Calculated properties

When TaAl2B6 [R-3m] is calculated with revPBE (remark: doubtful: it includes the strain energy of another functional's geometry), the mixing enthalpy with respect to P6/mmm AlB₂ and P6/mmm TaB₂ is 22.55 meV atom⁻¹.